DFT results

SevenNet-0 (machine-learned potential) run on NbRu2Al [Fm-3m], +1% uniaxial strain along [111] finished: lowest optical phonon at the zone centre (negative if imaginary) = 49.76 cm⁻¹
HSE run on Mg₂Sc₂Ni [I4/mmm], biaxially strained by +2% in the (001) plane finished: lowest optical phonon at the zone centre (negative if imaginary) = 102.2 cm⁻¹
r²SCAN run on BaPbLu4O8 [Amm2], -3% biaxial strain in the (001) plane finished: lowest optical phonon at the zone centre (negative if imaginary) = 25.66 cm⁻¹, mean electronic relative permittivity = 4.610, long-wavelength refractive index (mean over directions) = 2.147
r²SCAN run on CsCuTe [P6̄m2] finished: lowest optical phonon at the zone centre (negative if imaginary) = 61.38 cm⁻¹, mean lattice thermal conductivity at 300 K = 2.242 W/(m K), lattice thermal conductivity across the c axis at 300 K = 2.597 W/(m K), lattice thermal conductivity along the c axis at 300 K = 1.532 W/(m K), mean lattice thermal conductivity at 300 K with a single isotope of each element = 2.255 W/(m K)
r²SCAN run on Al₂B₃P₄Sb [R3m] finished: lowest optical phonon at the zone centre (negative if imaginary) = 80.58 cm⁻¹
HSE run on TiCuSi₂ [P4/nmm] finished: lowest optical phonon at the zone centre (negative if imaginary) = 146.1 cm⁻¹
HSE run on Au3Cu [Pm-3m], -1.5% uniaxial strain along [111] finished: lowest optical phonon at the zone centre (negative if imaginary) = 83.38 cm⁻¹
SevenNet-l3i5 (machine-learned potential) run on TiCo2Pt [P4/mmm], -2.25% biaxial strain in the (001) plane, other dimensions held finished: lowest optical phonon at the zone centre (negative if imaginary) = 29.12 cm⁻¹
PBE0 run on MgCd2HgTe4 [Pm] finished: lowest optical phonon at the zone centre (negative if imaginary) = 24.81 cm⁻¹
GGA-PBEsol run on GaRhF₆ [R3̄], fixed InRhF₆ cell finished: lowest optical phonon at the zone centre (negative if imaginary) = 107.8 cm⁻¹
GGA-PBEsol run on WRu₂Zn [Fm3̄m] finished: lowest optical phonon at the zone centre (negative if imaginary) = 137.5 cm⁻¹
HSE run on EuSc₂O₄I [P4/mmm] finished: lowest optical phonon at the zone centre (negative if imaginary) = -46.11 cm⁻¹
MACE-MPA-0 (machine-learned potential) run on Zr₄Ta₄CuAu₃ [I4mm] finished: lowest optical phonon at the zone centre (negative if imaginary) = 47.19 cm⁻¹
GGA-PBEsol run on CdScSe₂ [P4/mmm] finished: lowest optical phonon at the zone centre (negative if imaginary) = 41.50 cm⁻¹
rev-vdW-DF2 run on Ta₃In [P4/mmm], biaxially strained by -1.2% in the (100) plane finished: lowest optical phonon at the zone centre (negative if imaginary) = 107.2 cm⁻¹
PET-MAD-S 1.6 (machine-learned potential) run on MgNi2Sb [Fm-3m] finished: lowest optical phonon at the zone centre (negative if imaginary) = 79.46 cm⁻¹
PET-OMAD-S (machine-learned potential) run on ZnScS₂ [R3̄m] finished: lowest optical phonon at the zone centre (negative if imaginary) = 90.32 cm⁻¹
r²SCAN+rVV10 run on Hf₃Pt₂SSe₉ [P3m1], under uniaxial strain of +0.5% in the [11̄00] direction finished: lowest optical phonon at the zone centre (negative if imaginary) = 12.61 cm⁻¹
rVV10 run on ordered PdSe₀.₇₅S₁.₂₅ [P3m1] finished: lowest optical phonon at the zone centre (negative if imaginary) = 106.1 cm⁻¹
PET-MAD-S 1.6+D3(BJ) (machine-learned potential) run on RbAsTe2 [R3m] finished: lowest optical phonon at the zone centre (negative if imaginary) = 53.89 cm⁻¹
rev-vdW-DF2 run on Ir2AlSi [Fm-3m] finished: lowest optical phonon at the zone centre (negative if imaginary) = 116.9 cm⁻¹
r²SCAN run on CsK2Br3 [Immm] finished: lowest optical phonon at the zone centre (negative if imaginary) = 41.78 cm⁻¹, mean electronic relative permittivity = 2.449, long-wavelength refractive index (mean over directions) = 1.565
r²SCAN run on MgHg₂Zn₂Se₅ [I4̄m2] finished: lowest optical phonon at the zone centre (negative if imaginary) = 12.21 cm⁻¹
GGA-PBEsol run on TlBiF₆ [R3̄m] finished: lowest optical phonon at the zone centre (negative if imaginary) = -35.52 cm⁻¹, mean electronic relative permittivity = 2.981
GGA-PBEsol run on Fe₂TaGe [Fm3̄m] finished: lowest optical phonon at the zone centre (negative if imaginary) = 183.0 cm⁻¹
GGA-PBEsol run on KSrI₃ [Cmcm], under 4 GPa pressure finished: lowest optical phonon at the zone centre (negative if imaginary) = 20.35 cm⁻¹, mean electronic relative permittivity = 4.020, long-wavelength refractive index (mean over directions) = 2.005
r²SCAN run on MgCdGe₂P₃As [P1], [010] axis strained by +4.5%, remaining dimensions unchanged finished: lowest optical phonon at the zone centre (negative if imaginary) = 75.99 cm⁻¹
rVV10 run on SeOF₂ [P2₁/m], under 2 GPa pressure finished: lowest optical phonon at the zone centre (negative if imaginary) = 77.92 cm⁻¹
GGA-PBEsol run on ordered In₀.₅Al₀.₅N [P3m1], under uniaxial strain of +0.8% in the [11̄00] direction finished: lowest optical phonon at the zone centre (negative if imaginary) = 142.6 cm⁻¹, mean lattice thermal conductivity at 300 K = 85.94 W/(m K), lattice thermal conductivity across the c axis at 300 K = 94.22 W/(m K), lattice thermal conductivity along the c axis at 300 K = 69.38 W/(m K), mean lattice thermal conductivity at 300 K with a single isotope of each element = 86.83 W/(m K)
SevenNet-l3i5+D3(BJ) (machine-learned potential) run on SrNbNO₂ [I4cm] finished: lowest optical phonon at the zone centre (negative if imaginary) = 108.1 cm⁻¹
PET-MAD-S 1.6 (machine-learned potential) run on AlTeSe [P1], on the lattice of ScTeSe finished: lowest optical phonon at the zone centre (negative if imaginary) = 47.02 cm⁻¹
GGA-PBEsol run on wurtzite MgTe, under 4 GPa pressure finished: lowest optical phonon at the zone centre (negative if imaginary) = 23.66 cm⁻¹, mean lattice thermal conductivity at 300 K = 1.962 W/(m K), lattice thermal conductivity across the c axis at 300 K = 1.805 W/(m K), lattice thermal conductivity along the c axis at 300 K = 2.277 W/(m K), mean lattice thermal conductivity at 300 K with a single isotope of each element = 1.986 W/(m K)